Computed values

At the DFT (r2SCAN) level, the (0001) face of ZrYAs$_2$ (space group No. 166) (outermost layer half a layer of Y, subsurface As) shows an E$_{surf}$ of 1.72 J/m^2.

According to r2SCAN+rVV10, arsenic trisulfide (space group No. 2) has an energy of exfoliation of 17.2 meV Å⁻², an exfoliation energy per atom of 87 meV atom⁻¹, a vacuum level shift ΔE$_{vac}$ across the layer of 0.03 eV and a geometric thickness of one layer (without vdW radii) of 2.49 angstrom.

According to r2SCAN with HSE06 band edges, a C dopant on an O site (CO) in MoY$_6$O$_{12}$ (space group No. 148) (crystallographic site 18f, atomic coordinates (0.03, 0.22, 0.4)) (remark: further charges may be stable) has an emission linewidth at 300 K for hole capture by the +3 charge state of 0.59 eV.

At the DFT (r2SCAN) level, a random alloy of Fe$_{0.75}$Cd$_{0.25}$Pt (space group No. 123) shows an average Fe–Fe nearest-neighbor distance of 2.76 angstrom, a mean Fe–Cd NN distance of 2.88 angstrom, a mean Fe–Pt NN distance of 2.71 angstrom, an average Cd–Cd nearest-neighbor distance of 2.87 angstrom and a mean Cd–Pt NN distance of 2.78 angstrom.

According to DFT (r2SCAN), EuFe₄P₁₂ (space group No. 204) has a total magnetic moment per atom of 0.31 μ_B/atom.

At the hybrid DFT (HSE06) level, the (110) face of potassium hexafluoroniobate (space group No. 132) (outermost layer F, subsurface 2 F, from the bulk band edges) shows an E$_{vac}$ − E$_{VBM}$ of 10.98 eV.

According to hybrid DFT (HSE06), a S dopant on a Cl site (SCl) in BaSbO$_2$Cl (space group No. 63) has an ε(-1/+1) − E$_v$ of 1.23 eV and an E$_c$ − ε(-1/+1) of 2.75 eV.

According to r2SCAN with HSE06 band edges, an O antisite on the F site (OF) in fluoborite (Mg$_3$BO$_3$F$_3$) (remark: further charges may be stable) has an ε(-1/0) − E$_v$ of 3.43 eV and an E$_c$ − ε(-1/0) of 4.16 eV.